EAM (force field) run on FeCoPtNi (Pm) (remark: without LO-TO splitting) finished: highest zone-center phonon frequency = 292 cm-1
WC run on Ag3Sn (P-6m2), at 2.5 GPa finished: density of states within about 0.2 eV of the Fermi level = 0.265 states/eV per atom, mean Fermi velocity = 12.37 10⁵ m/s
DFT-LDA run on ordered Ga0.5Al0.5P (P-4m2) (remark: doubtful: it includes the strain energy of another functional's geometry) finished: energy relative to the R3m order = 0.644 meV/atom
SevenNet-l3i5 (machine-learned potential) run on Cs2NaAlCl6 (Fm-3m), -3% biaxial strain in the (001) plane, other dimensions held finished: energy relative to the unstrained cell = 8.477 meV/atom, mean in-plane stress, positive in tension = -1.735 GPa
RPBE run on Cd6HgTe7 (R3m), under uniaxial strain of +3% in the [0001] direction finished: theoretical smallest direct gap = 0.271 eV
PET-MAD-S 1.6 (machine-learned potential) run on ordered W0.25Mo0.75N (P-6m2) finished: formation energy = -0.48 eV/atom
DFT (PBEsol) run on FeNbO2Se2 (Cmmm), in the AlNbO2Se2 lattice (remark: doubtful) finished: mean distance to the nearest neighbour = 2.099 Å, mean distance from the Fe site to its 2 nearest neighbours = 1.915 Å
DFT-LDA run on Al4P3As (I-42m), +1% biaxial strain in the (001) plane finished: hole mass (harmonic mean over directions) = 0.316 m_e, energy relative to the unstrained cell = 1.616 meV/atom, mean in-plane stress, positive in tension = 1.247 GPa